[ωB97X-D3(BJ)] transition state of the gas-phase protolysis Pt(MeCp)(CH3)3 + CH3SH → Pt(CH3S)(CH3)3 + MeCpH, singlet path; MeCpH: 1-methylcyclopentadiene: length of the forming H–C bond = 1.35 Å, Mayer bond order (MBO) of the H–C bond being formed = 0.47
[r2SCAN+rVV10] (0001)-oriented β-Si3N4 with 6.0 NH2 and 6.0 NH surface species per nm², band of the Si-N stretch of NH2 bonded to Si (mixed with the motion of the slab's own bonds; 4 modes per cell) at the reacting site before the step Ru(chd)(CO)3 → Ru(chd)(CO)2* + CO (chd = 1,3-cyclohexadiene), A_cell = 1.5 nm² (remark: such values missed their lab check in r2SCAN+rVV10): ν̃_harm of the band's lowest-wavenumber component = 825 cm-1, harmonic vibrational frequency of the band's highest mode = 846 cm-1, harmonic vibrational frequency for an electric field normal to the surface = 846 cm-1, harmonic IR band position for light polarized parallel to the surface = 831 cm-1
[GGA-PBEsol] Ge in Fd-3m, No. 227, ordered Si-for-Ge substitution (1 per 16 Ge sites), neutral Ge15Si supercell, space group R3m, uniaxial tension along [111], all other stress components relaxed (remark: not checked against measurements; earlier instabilities weren't tested): ideal strength in tension (first peak of the true stress vs. strain curve) = 14.0 GPa, engineering strain at the peak of the tensile stress–strain curve = 17.5 %, ideal tensile strength change (σ_alloy − σ_host)/σ_host = 2.9 %
[PBEsol on HSE06 geometries] InGaZnO4 in P2/m, N on O's site next to N on O's site, Ga and Zn ordered in rows, charge +1, spin 1/2, on the O site with 2 Ga and 2 Zn at a mean 1.99 Å and the O site with 2 Ga and 2 Zn at a mean 1.99 Å, about C2h symmetry, nucleus: O with 1 Zn at 2.01 Å and 3 In at 2.17 to 2.20 Å, 3.44 Å from the atom with the most spin, mean of 4 alike: ¹⁷O A_iso = -2.68 MHz, A_dip(¹⁷O) (A∥ = A_iso + 2A_dip) = -1.02 MHz, oxygen-17 quadrupole coupling constant (QCC) = -1.13 MHz, spin density integrated over the atom's Voronoi cell = 0.006 electrons
[GGA-PBEsol] α-cristobalite SiO2(101) slab bearing 4.9 single silanols (≡Si-OH) per square nanometer of surface, band of the Si-O stretch of O bonded to Mg and Si (the lower in wavenumber of 2 such; one mode per cell) at the reacting site before the step Mg-O-H* + HfCl4 → Mg-O-HfCl3* + HCl (earlier: MgCp2 binds at O-H and loses Cp as CpH, then H2O replaces the grafted group's Cp with OH, releasing CpH), A_cell = 1.6 nm² (remark: not checked against measurements; other bonds also changed, which the equation doesn't show): IR intensity per cell from the dynamic dipole normal to the surface = 57 km/mol
[rev-vdW-DF2//r2SCAN+rVV10] bixbyite In2O3(111) with a bridging hydroxyl coverage of 3.4 OH/nm², reaction O-H* + O-GaEt2* → (O)2GaEt* + C2H6 (later ligand exchange; following O-H* + GaEt3 → O-GaEt2* + C2H6; the grafted Ga is bonded to one O and one OH of the surface), lateral cell area of 1.78 nm² (remark: not checked against measurements): energy of reaction to the separated products = 0.58 eV, reaction energy to separated products at the most favourable site found = 0.25 eV, reaction energy, final state = products on the surface before desorption = 0.33 eV, energy of desorption of the gaseous product = 0.26 eV
[r2SCAN on HSE06 geometries] monoclinic HfO2 in P21/c, Ba on Hf's site next to a vacancy of O, charge -3, spin 1/2, on the O site with 3 Hf at a mean 2.08 Å, about C1 symmetry, nucleus: O with 4 Hf at 2.11 to 2.41 Å, 2.41 Å from the atom with the most spin: oxygen-17 quadrupole coupling constant (QCC) = -0.82 MHz, spin density integrated over the atom's Voronoi cell = 0.012 electrons
[DD-r2SCAN] hafnium zirconium oxide HfZrO4 in Pc, No. 7, Ag dopant on a Hf site, overall spin moment 2 μB when the defect charge is +1, 1 μB when it is 0, metastable arrangement when it is 0 (remark: the same atoms are lower as another defect; such values missed their lab check): 0 K emission peak width (FWHM) for capture of a CBM electron by the +1 charge state = 0.55 eV
[DD-PBE0 on HSE06 geometries] 4H-CSi, P dopant on a C site adjacent to a Ti dopant on a Si site, 4H polytype, charge 0, spin 1/2, on the quasi-cubic site of C and the quasi-cubic site of Si, about Cs symmetry, nucleus: Ti with 4 C at 1.97 to 2.40 Å, 1 P at 2.36 Å and 1 Si at 2.63 Å, part of the defect and with the most spin (remark: transition-metal guests' couplings missed their lab check; not fully relaxed; much of the isotropic part may be the PAW potential's error; the orbital term is left out, and may be large): ⁴⁷Ti isotropic hyperfine coupling constant = 25.2 MHz
[ωB97M-V/SMD//B3LYP-D4] the first transition state in the aqueous cleavage of the Si-N bond of Si(NHSiH3)F2-NHSiH3 (a cluster model of silicon nitride) by HF with HCl, 3 further explicit waters, etchant at 1 mol/L, its parts already together, associative path; at this point: Si-F forms and H transfer: Si-N WBO (bond to leaving group) = 0.60, IAO net charge q(Si) of the central atom = 1.99 e, partial charge on the leaving nitrogen from intrinsic atomic orbital analysis = -0.97 e, Si-F Wiberg bond order (forming bond) = 0.06
[LAK on r2SCAN geometries] amorphous InGaO_x (In/Ga = 1/2), In atom (bonded to 6 O at 2.12 to 2.31 Å), sample 3, generated by quenching, no defect introduced (remark: such values missed their lab check, which had only other elements; a learned potential made the glass): nuclear quadrupole interaction constant C_Q(¹¹⁵In) = 234 MHz
[r2SCAN+rVV10] zero-bias junction of FE HfO2(001) (Pca2_1) with Ti-terminated TiN(111) on both sides, 8 cation planes thick, rock-salt TiN strained to fit the film, abrupt single-domain model, polarization counted from cubic fluorite, with 1/2 O removed and 1/2 N added for each outermost cation at its top interface, at the top electrode (remark: this method missed its lab check; a band edge is near the Fermi level in r2SCAN+rVV10, so carriers may spill into the film; includes any change in the interface's bonding): effective screening length of the metal–ferroelectric interface = 0.117 Å
[r²SCAN] amorphous In-Zn oxide (In:Zn = 2:1), In atom (neighbours O at 2.09, 2.11, 2.16, 2.20 and 2.25 Å; nearest metal In at 3.20 Å; 3.62 Å from the defect) at an O vacancy with one H 3.6 Å away (charge 0; as H on metal; the missing O was bonded to 3 In; the metals nearest to the vacant site are In at 2.0 Å, In at 2.0 Å, In at 2.7 Å, In at 3.4 Å and In at 3.5 Å) (remark: a learned potential made the glass; it may ionize in a larger cell; this form is never the stable one in HSE06): local s spin magnetization inside the PAW sphere = 0.002 electrons, p component of the local spin magnetization in the PAW sphere = 0.001 electrons, d-projected spin population within the atomic PAW sphere = 0.001 electrons
[G0W0@ωB97X-D3(BJ)//ωB97X-D3(BJ)] gaseous Mo(CO)(PMe3), name: carbonyl(trimethylphosphine)molybdenum (remark: not checked against measurements): EB of occupied level 19 (numbered from the HOMO, degenerate levels grouped) = 30.9 eV
[r2SCAN with semicore states] amorphous InGaO_x (In/Ga = 1/5), O atom (bonded to 3 Ga at 1.86 to 1.95 Å) (the higher in coupling of 2 such), sample 7, generated by quenching, no defect introduced (remark: such values missed their lab check; a learned potential made the glass): ¹⁷O C_Q = 5.38 MHz
[HSE] tetragonal perovskite O3PbTi, Cd dopant on a Ti site, using elemental reference phases for the atomic chemical potentials (remark: a hybrid suits this metal reservoir poorly; not checked against measurements): defect formation enthalpy with the Fermi energy at midgap = 6.76 eV, equilibrium charge state for a mid-gap Fermi level = -2 e, formation energy E_f of the defect with charge 0 for a Fermi level at the top of the valence band = 9.28 eV, formation energy E_f of the defect with charge -2 for a Fermi level at the top of the valence band = 9.88 eV